Simulation summary

We ran HSEsol on Rb2KAs7 (R3, no. 146) and found that its V/N is 36.8 Å³/atom.